[PBEsol] Sn3SSe2 (P-3m1): volume = 25 Å³/atom
[PBEsol] IrPtGe₂ (iridium platinum germanide) (Pmc2₁), (0 1 0) surface, 6.3-Å-thick slab: work function = 4.8 eV
[PET-MAD-S 1.6 (machine-learned potential)] AgCuF₄ (silver copper fluoride) (P2₁/c): volume = 13 Å³/atom
[r2SCAN] GaIn₂As₂Sb (Cm), (0 1 0) surface, 4.3-Å-thick slab: mean distance to the closest neighbouring atom = 2.516 Å, film thickness t from the outermost nuclear positions = 3.104 Å, shortest nearest-neighbor distance = 2.394 Å
[LDA] In2GaSeS3 (P3m1), sheet, 2 layers (remark: doubtful): work function = 4.7 eV
[vdW-DF2] TiGeSi (C2/c), (0 0 1) surface, 8.6-Å-thick slab: work function = 3.8 eV
[PBE0+D3(BJ)-ATM] ScCdInO₄ (scandium cadmium indium oxide) (R3m), (112̄0) surface, 5.1-Å-thick slab: ionization potential = 6.5 eV
[PBE+D3(BJ)] Ta2NiS5 (Cmcm), sheet, 2 layers: work function = 5.5 eV
[AM05] intermetallic CoCu (C2/m), (1 0 0) surface, 12.1-Å-thick slab: density of states N(E) averaged over approximately EF ± 0.2 eV = 0.923 states/eV per atom, spin polarisation near the Fermi level = -62.09 %, maximum site-projected spin moment = 1.610 μB
[MACE-MPA-0 (machine-learned potential)] HfTiGe₂ (hafnium titanium germanide) (Amm2), (0 1 0) surface, 5.7-Å-thick slab (remark: doubtful): surface energy σ = 1.6 J/m^2
[optB88-vdW] wurtzite AlP (P63mc), (10-10) surface, 16.7 Å film: calculated band-gap energy = 1.9 eV [observed: bulk AlP (zincblende, F-43m): band gap 2.45 eV (298 K, indirect)]
[PBEsol] TiVO₄ (titanium vanadium oxide) (P4̄2₁m), (1 0 0) surface, 6.8-Å-thick slab (remark: doubtful): density of states N(E) averaged over approximately EF ± 0.2 eV = 0.297 states/eV per atom, spin polarisation near the Fermi level = 70.84 %
[r2SCAN] Hf₂CN (R3̄m), (112̄0) surface, 9.7-Å-thick slab: calculated band-gap energy = 0.0 eV
[r2SCAN+rVV10] CoNi2S4 (I41/amd), neutral Ni vacancy, 28-atom cell, from the pure elements (remark: doubtful: it includes the strain energy of another functional's geometry): ΔEf = 2.6 eV
[PBE] ZrHf₂CN₂ (Imm2), point defect V_N⁰ (site 2 of 2), 30-atom simulation cell: density of states N(E) averaged over approximately EF ± 0.4 eV = 0.267 states/eV per atom
[vdW-DF-cx] LiAlS2 (R3m), (11-20) surface, 9.4 Å film: ionization potential = 5.9 eV
[PBEsol] brookite TiO₂ (Pbca), (0 1 0) surface, 13.8-Å-thick slab: surface energy σ = 1.0 J/m^2 [observed: TiO2 (brookite, Pbca): mean surface energy 1 J/m² (calorimetry)]
[PET-OMat-S (machine-learned potential)] Au2As2P (C2/m): bulk modulus K = 64 GPa
[LDA] GeAsSe (Pnna), sheet, 2 layers: ionization potential = 5.8 eV
[PBE] NiSi₂ (nickel silicide) (I4/mcm), (1 0 0) surface, 5.5-Å-thick slab (remark: doubtful: it includes the strain energy of another functional's geometry): surface energy σ = 1.1 J/m^2
[PBE] intermetallic ZnAl₂ (P3̄m1), (101̄0) surface, 12.1-Å-thick slab: calculated band-gap energy = 0.0 eV
[PBEsol] ilmenite-type MnMgO₃, point defect V_Mn⁰, 40-atom simulation cell: average nearest-neighbor outward relaxation at the defect site = 0.190 Å, greatest distance moved by any host atom = 0.229 Å
[PBE+D3(BJ)] InGaAs₂ (indium gallium arsenide) (P1), point defect V_As⁰ (site 3 of 6), 24-atom supercell, elemental reference states (remark: doubtful: it includes the strain energy of another functional's geometry): ΔEf = 2.3 eV
[PBEsol] intermetallic W₂Mo₃ (C2/m), point defect V_Mo⁰ (site 1 of 2), 25-atom simulation cell: average nearest-neighbor outward relaxation at the defect site = -0.018 Å, greatest distance moved by any host atom = 0.025 Å
[r2SCAN] wurtzite GaAs (P6₃mc), (112̄0) surface, 8.0-Å-thick slab (remark: doubtful: it includes the strain energy of another functional's geometry): surface energy σ = 0.6 J/m^2 [observed: GaAs (F-43m): surface energy 0.76 J/m² ((110) face, fracture surface energy)]
[PBE] TiRu₃O₈ (titanium ruthenium oxide) (Immm): E_f = -1.5 eV/atom
[SCAN] Hf₃TaC₄ (hafnium tantalum carbide) (R3̄m), point defect Cl_C (next to 6 Hf), 1/16 substitution (remark: doubtful: it includes the strain energy of another functional's geometry): substitutional energy = 1.6 eV
[PBE] TiSSe, point defect Cl_Se in a sheet, 1/12 substitution: substitutional energy = -0.9 eV
[PBEsol] SnSiO₄ (Pmmm): mass per unit volume = 5.749 g/cm^3, mean distance to the closest neighbouring atom = 1.879 Å, cell parameter a = 2.955 Å, cell parameter along the b axis = 6.365 Å, lattice parameter c = 6.475 Å, average distance from Si to its 6 nearest neighbors = 1.888 Å
[PBE] D022-Ga₃Ti (I4/mmm), (1 0 0) surface, 7.5-Å-thick slab: work function = 4.2 eV
[LDA] NbWS4 (Pm), sheet, 2 layers: work function = 6.3 eV
[PET-OMAD-S+D3(BJ) (machine-learned potential)] InGaSe₂ (indium gallium selenide) (P6₃mc): volume = 25 Å³/atom